[r²SCAN] Cu3Ta2O8 (P-1): maximum on-site magnetic moment = 0.68 Bohr magnetons, Js = 0.00 T, magnetic energy difference ΔE = E_other − EFM (lowest-energy other order) = -9 meV per magnetic atom
[r²SCAN] CuIn2S4 (Fd-3m): density = 4.81 g/cc, decomposition energy ΔEd (compound minus competing phases) = 66 meV/atom, cohesive energy per atom = 3.51 eV per atom, density of states at the Fermi energy = 0.63 per eV per atom
[r²SCAN] ScZrNi4B4C2 (P4/mmm), (112) face, treated as non-magnetic: surface energy per unit area = 1.80 J/m^2
[derived from Boltzmann transport at a constant relaxation time (r2SCAN's bands fitted to HSE06's, with spin-orbit coupling), and from Boltzmann transport with scattering in proportion to the density of states (r2SCAN's bands fitted to HSE06's, with spin-orbit coupling)] SbS (P-3m1): thermopower of the undoped material at 300 K on which the two transport models agree = -93 uV/K